Crystal; System; Method; Remark; H–As bond length at the defect (64-site supercell, single k-point) [Å]; Be–H bond length at the defect (64-site supercell, single k-point) [Å]
CuAu-I ordered InGaAs2; Be–H defect pair (Be(Ga)–H(i)), In/Ga ordered on alternating (001) planes (real alloy mostly random), charge state 0, Cs symmetry; RPBE at r2SCAN's lattice; the cell may be too small; 1.557; 1.788